Calculated properties

Br3Sb [P-1]
functional: evGW0@r²SCAN
calculated smallest direct gap: 3.403 eV

AuIn2Zr [P4/mmm]
functional: rev-vdW-DF2
lowest optical phonon at the zone centre (negative if imaginary): 53.50 cm⁻¹

CaMg2P2 [P-3m1]
functional: PBEsol
lowest optical phonon at the zone centre (negative if imaginary): 164.8 cm⁻¹
mean electronic relative permittivity: 8.172
mean lattice thermal conductivity at 300 K: 7.642 W/(m K)
lattice thermal conductivity across the c axis at 300 K: 7.715 W/(m K)
lattice thermal conductivity along the c axis at 300 K: 7.497 W/(m K)
mean lattice thermal conductivity at 300 K with a single isotope of each element: 7.831 W/(m K)

HgPbSe2 [P-4m2], +2% biaxial strain in the (110) plane
functional: PET-OMat-S (machine-learned potential)
volume: 35.8 Å³ per atom

GaAlSb2 [R3m], -1.2% biaxial strain in the (0001) plane
functional: CAM-B3LYP
calculated smallest direct gap: 3.514 eV

V3Ru2Ir [C2/m]
functional: HSE06
volume: 13.4 Å³ per atom

Ti3Ir2NiZn3 [P-62m]
functional: MACE-MPA-0 (machine-learned potential)
shear modulus (Hill average): 41.22 GPa
Young's modulus (Hill average): 111.1 GPa
elastic constant C11: 183.4 GPa
elastic constant C12: 117.4 GPa
elastic constant C13: 84.69 GPa
elastic constant C33: 164.8 GPa

GeLi2SSe3Sn [Cm]
functional: r2SCAN
shortest distance from Ge to its first shell of neighbours: 2.249 Å
longest distance from Ge to its first shell of neighbours: 2.377 Å

rutile VO2 [P42/mnm], +1.5% biaxial strain in the (110) plane, other dimensions held
functional: v2-sregTM
density of states within about 0.2 eV of the Fermi level: 0.507 states/eV per atom
spin polarisation near the Fermi level: 99.98 %
largest spin moment on one atom: 1.095 μB

O6PbSSr [P312]
functional: HSE06
remark: without LO-TO splitting
highest zone-center phonon: 748 cm⁻¹

Fe3RuSi4 [Im-3m]
functional: r²SCAN+rVV10
remark: doubtful: the average over energy may be far from the value at the Fermi level itself, and can even change the other way
density of states within about 0.4 eV of the Fermi level: 0.313 states/eV per atom

Au2BiCuIn [P3m1]
functional: BEEF-vdW
volume: 22.6 Å³ per atom

Al2Zr5 [C2/m], P = 6 GPa
functional: r2SCAN
volume: 19.8 Å³ per atom

CLiSc [F-43m], uniaxial strain ε = +2% along [111]
functional: HSE06
calculated band gap: 1.68 eV

Al4AsNP2 [Pm], keeping the Ga4NP2As lattice
functional: r2SCAN
mean distance to the nearest neighbour: 2.164 Å
mean distance from the Al site to its first shell of neighbours: 2.243 Å

PSiW2 [P4mm]
functional: HSEsol
elastic Debye temperature: 540.4 K

La2P2PdPt [P-6m2]
functional: PBEsol
elastic constant C33: 145.0 GPa
elastic constant C44: 45.09 GPa
Drude plasma energy (mean over directions): 2.345 eV
Drude plasma energy (in the basal plane): 2.709 eV
Drude plasma energy (along c): 1.346 eV
resistivity times mean free path, ρλ (mean over directions): 38.22 10⁻¹⁶ Ω m²

NaTlS [P3m1]
functional: PBEsol
bulk modulus: 17 GPa

BaN6 [Fddd]
functional: PBEsol+D3
volume: 16.5 Å³ per atom

AlW [P4/mmm]
functional: EAM (force field)
remark: doubtful: it relaxed to a cell whose proportions differ from the given one's by over 8%
lowest optical phonon at the zone centre (negative if imaginary): 161.6 cm⁻¹

chalcopyrite CuGaSe2 [I-42d], (100) in-plane biaxial strain of +0.5%
functional: PBEsol
remark: doubtful: the gap is so narrow that the bands may be crossed or inverted
calculated smallest direct gap: 0.110 eV
lab value: unstrained CuGaSe2 (chalcopyrite, I-42d): band gap 1.67 eV

Cu3InMg3 [R-3m], keeping the Mg3Rh3In lattice
functional: WC
remark: doubtful
density of states within about 0.2 eV of the Fermi level: 0.325 states/eV per atom

Al3Ni2Ta [Cmmm]
functional: PBEsol
volume: 13.5 Å³ per atom

BiInO2Sc [I4mm], (001) in-plane biaxial strain of +1.2%
functional: HSE06
volume: 18.6 Å³ per atom